Calculated properties

SnGe₂SiO₈ in #71, uniaxially strained by +4.5% along [001] by rigid-ion Morse (force field) → energy relative to the unstrained cell 20.29 meV/atom, uniaxial stress, positive in tension 14.01 GPa
Li₂TaNbO₆ in #146 by PBE → calculated smallest direct gap 3.604 eV
HfZr₂Ta₃N₆ in #25, +0.5% (010) biaxial strain by PET-MAD-S 1.6 (machine-learned potential) → energy relative to the unstrained cell 1.008 meV/atom, mean in-plane stress, positive in tension 2.755 GPa
YScInN3 in Imm2 by HSE06 → calculated smallest direct gap 2.722 eV
antifluorite rubidium sulfide, P = 3 GPa by HSE06@PBE → calculated band gap 3.18 eV
HfNbSe₂Te₂, ultrathin sheet by PBEsol → density of states within about 0.2 eV of the Fermi level 0.511 states/eV per atom
Cs5RbFe2O5 in Cm by PBE+U → lattice constant a 7.620 Å, lattice constant b 12.46 Å, lattice constant c 7.479 Å, β of the conventional cell 97.80 °
InAl3P2As2 in Pmm2, +1.5% biaxial strain in the (010) plane by PBEsol → lattice constant a 4.066 Å, lattice constant b 3.981 Å, lattice constant c 11.51 Å, density 3.633 g/cm³, mean distance to the nearest neighbour 2.441 Å, shortest distance from Al to its first shell of neighbours 2.409 Å
ordered MgS₀.₂₅Se₀.₇₅ in #160 by HSE06 → calculated band gap 3.55 eV
NaCl-type hafnium monoboride by vdW-DF-cx → volume 13.9 Å³/atom
ZrSiC₂ in #186 by PET-OMat-S+D3(BJ) (machine-learned potential) → elastic constant C44 19.39 GPa, Poisson's ratio (Hill average) 0.363
InBiCr₂O₆ in #146 by PBE → largest spin moment on one atom 2.442 μB, hole mass (harmonic mean over directions) 1.612 m_e